Compound	Space group	Case	Method	Remark	Result
amorphous SiO2 with 4.1 OH/nm²	-	reaction O-H* + SiH2(NEt2)2 → O-SiH2(NEt2)* + HNEt2 (first ligand exchange), in-plane supercell area 1.45 nm²	rev-vdW-DF2//r2SCAN+rVV10	not checked against measurements; one patch of a glass that a learned potential made; the by-product is still bonded	reaction energy from separated reactants to adsorbed products, before desorption -1.05 eV; desorption energy E_des (gaseous product) -0.05 eV
Al3Li	Pm-3m	antisite disorder, long-range order parameter 0.00, where 1 is ordered and 0 random, atoms at rest, averaged over directions	r2SCAN + Kubo-Greenwood on PBEsol geometries	not checked against measurements	ρ0 28.1 μΩ·cm